Formula  Space group  Functional  Result
Ti6O2N  Pnnm, orthorhombic  r²SCAN  average Bader volume of Ti 13.0 Å³; average Bader volume of O 9.8 Å³; average Bader volume of N 11.3 Å³
C13H12O3  P21, monoclinic  r²SCAN+rVV10  average Bader volume of C 10.1 Å³; average Bader volume of H 6.0 Å³; average Bader volume of O 15.6 Å³
KSb2Cl7  P-1, triclinic  r²SCAN+rVV10  average Bader volume of K 22.2 Å³; average Bader volume of Sb 20.4 Å³; average Bader volume of Cl 31.8 Å³
YAu2ZnGa intermetallic  I-4m2, tetragonal  r²SCAN  average Bader volume of Y 15.8 Å³; average Bader volume of Au 25.8 Å³; average Bader volume of Zn 14.2 Å³; average Bader volume of Ga 15.8 Å³
CeMgNi2As2  P-3m1  r²SCAN  average Bader volume of Ce 20.4 Å³; average Bader volume of Mg 5.3 Å³; average Bader volume of Ni 15.3 Å³; average Bader volume of As 22.4 Å³
ZrAgSn intermetallic  Pnma, orthorhombic  r²SCAN  average Bader volume of Zr 17.1 Å³; average Bader volume of Ag 20.5 Å³; average Bader volume of Sn 24.7 Å³
PtInGe  C2/m  r²SCAN  average Bader volume of Pt 22.3 Å³; average Bader volume of In 18.1 Å³; average Bader volume of Ge 16.5 Å³
TiFePdGa intermetallic  F-43m, cubic  r²SCAN  average Bader volume of Ti 9.7 Å³; average Bader volume of Fe 13.9 Å³; average Bader volume of Pd 18.3 Å³; average Bader volume of Ga 13.7 Å³
TmMn6Ga2Sn4 intermetallic  P6/mmm, hexagonal  r²SCAN  average Bader volume of Tm 16.2 Å³; average Bader volume of Mn 14.1 Å³; average Bader volume of Ga 19.3 Å³; average Bader volume of Sn 23.6 Å³
MgZr2Au2  P4/mbm  r²SCAN  average Bader volume of Mg 8.2 Å³; average Bader volume of Zr 16.1 Å³; average Bader volume of Au 31.1 Å³
Sc4Rh3Pd  R-3m  r²SCAN  average Bader volume of Sc 10.3 Å³; average Bader volume of Rh 23.6 Å³; average Bader volume of Pd 22.8 Å³
Zn2(BO3)(OH)·H2O  P1, triclinic  r²SCAN+rVV10  average Bader volume of Zn 11.0 Å³; average Bader volume of H 2.2 Å³; average Bader volume of B 1.7 Å³; average Bader volume of O 17.2 Å³